Simulation summary

* Ru4Ni3PtAl8 [I4/mmm, tetragonal]: r2SCAN E_form -0.85 eV/atom